Calculated properties

1. CoNi3Si2 (P21/m), (010) surface, 5.5 Å film: DFT (PBEsol) surface energy 2.49 J/m²
2. pyrite-type germanium oxide(001) slab, t_film = 9.5 Å: MACE-MPA-0 (machine-learned potential) surface energy 1.02 J/m²
3. tetragonal perovskite strontium zirconium oxide: DFT (r2SCAN) highest zone-centre vibration of the computed cell 807.7 cm⁻¹
4. Ru2PtNi(110) slab (Pmmm, orthorhombic), t_film = 6.5 Å: optB86b-vdW (remark: doubtful: it includes the strain energy of another functional's geometry) surface energy 2.36 J/m²